- La2NiO2 in I4/mmm, keeping the La2NiN2 lattice: HSE06 lowest optical phonon at the zone centre (negative if imaginary) 98.10 cm⁻¹
- CdAs2 in I4122, [001] axis strained uniaxially by +0.8%: HSE06 lowest optical phonon at the zone centre (negative if imaginary) 53.32 cm⁻¹
- Ga7P3As3Sb in R3m, +1.2% uniaxial strain along [0001]: MACE-MPA-0 (machine-learned potential) lowest optical phonon at the zone centre (negative if imaginary) 32.64 cm⁻¹
- MgPt3Se8 in R-3m: r²SCAN+D3(BJ) lowest optical phonon at the zone centre (negative if imaginary) 57.26 cm⁻¹
- LiBiTi2O6 in P4mm: PBE0 lowest optical phonon at the zone centre (negative if imaginary) 70.22 cm⁻¹
- CsCo2P2 in I4/mmm, [001] axis strained uniaxially by -0.8%: PET-OMat-S (machine-learned potential) lowest optical phonon at the zone centre (negative if imaginary) 68.68 cm⁻¹
- 15R-ZnS, +1.5% biaxial strain parallel to (0001): PBEsol lowest optical phonon at the zone centre (negative if imaginary) 48.61 cm⁻¹
- NaCuHgSnS4 in I-4: r²SCAN lowest optical phonon at the zone centre (negative if imaginary) 41.50 cm⁻¹
- Au2TeS in Cmc21: PET-OMAD-S (machine-learned potential) lowest optical phonon at the zone centre (negative if imaginary) 27.25 cm⁻¹
- MgHgZn2S4 in R3m, +2.4% equibiaxial strain in (0001), other strain components zero: PBEsol lowest optical phonon at the zone centre (negative if imaginary) 33.33 cm⁻¹
- SrLu2S2H4 in I4/mmm, +0.5% uniaxial strain along [100]: HSE06 lowest optical phonon at the zone centre (negative if imaginary) 69.81 cm⁻¹
- CuAl6Ge2 in P-62m: PET-OMAD-S (machine-learned potential) lowest optical phonon at the zone centre (negative if imaginary) 52.22 cm⁻¹
- Ag2GeS2Te in Cmc21: PET-MAD-S 1.6 (machine-learned potential) lowest optical phonon at the zone centre (negative if imaginary) 22.69 cm⁻¹
- TiRu2IrAl2 in Cmmm: PET-OMAD-S (machine-learned potential) lowest optical phonon at the zone centre (negative if imaginary) 122.1 cm⁻¹
- pyrite-type SnO2 in Pa-3: r²SCAN lowest optical phonon at the zone centre (negative if imaginary) 109.9 cm⁻¹
- Mg2Hg5S7 in R3m: HSE06 lowest optical phonon at the zone centre (negative if imaginary) 17.74 cm⁻¹
- La3YO in Pm-3m, at 2 GPa: LDA lowest optical phonon at the zone centre (negative if imaginary) 91.02 cm⁻¹
- Sc3N2 in R-3m: HSE06 lowest optical phonon at the zone centre (negative if imaginary) 131.9 cm⁻¹
- Ge4CuSSe4 in R3m: r²SCAN (remark: doubtful: it relaxed to a cell whose proportions differ from the given one's by over 8%) lowest optical phonon at the zone centre (negative if imaginary) 20.74 cm⁻¹
- Sr2MgSb2 in Cmc21: PBEsol lowest optical phonon at the zone centre (negative if imaginary) 58.72 cm⁻¹
- CrNi3S4 in P-43m: r²SCAN lowest optical phonon at the zone centre (negative if imaginary) 106.7 cm⁻¹
- FeNiAl2 in P4/mmm: PBEsol lowest optical phonon at the zone centre (negative if imaginary) 199.5 cm⁻¹
- AlO in Imm2, on the lattice of GaO: PBEsol lowest optical phonon at the zone centre (negative if imaginary) 192.6 cm⁻¹
- SrCrO4 in I41/amd: PBEsol lowest optical phonon at the zone centre (negative if imaginary) 62.37 cm⁻¹, mean electronic relative permittivity 3.397, mean lattice thermal conductivity at 300 K 4.211 W/(m K), lattice thermal conductivity across the c axis at 300 K 3.306 W/(m K), lattice thermal conductivity along the c axis at 300 K 6.021 W/(m K), mean lattice thermal conductivity at 300 K with a single isotope of each element 4.218 W/(m K)
- AcAg2BS4 in I222, [100] axis strained uniaxially by -2.4%: HSE06 lowest optical phonon at the zone centre (negative if imaginary) 27.24 cm⁻¹
- Ti5Pt in Cmmm: MACE-MPA-0 (machine-learned potential) lowest optical phonon at the zone centre (negative if imaginary) 84.97 cm⁻¹
- Na2InGaSe4 in I-4, under an applied pressure of 1.5 GPa: PBE0-1/3 lowest optical phonon at the zone centre (negative if imaginary) 54.17 cm⁻¹
- MgZn4Se3Te2 in Cm, +2% biaxial strain in the (001) plane: r²SCAN lowest optical phonon at the zone centre (negative if imaginary) 52.26 cm⁻¹, mean electronic relative permittivity 6.506, long-wavelength refractive index (mean over directions) 2.551
- antimonselite (Sb2Se3): rVV10 lowest optical phonon at the zone centre (negative if imaginary) 12.15 cm⁻¹
- MoSiSb in P4/nmm: PET-MAD-S 1.6 (machine-learned potential) lowest optical phonon at the zone centre (negative if imaginary) 105.5 cm⁻¹
- MgLa2 in Cmcm, -0.5% biaxial strain parallel to (001): PBEsol lowest optical phonon at the zone centre (negative if imaginary) 18.50 cm⁻¹
- YMo2Al4 in I4/mmm: MACE-MPA-0 (machine-learned potential) lowest optical phonon at the zone centre (negative if imaginary) 105.1 cm⁻¹